arsenic substituting for silicon at the Σ5 (210)[001] symmetric tilt grain boundary in fluorite NiSi2, lowest-energy site, one solute atom per 1.30 nm² by DFT-r2SCAN → shortest As-Ni distance from the solute 2.34 Å, shortest As-Si distance from the solute 2.40 Å, Bader charge of the As solute -0.73 e, Voronoi volume of the As solute 17.5 Å³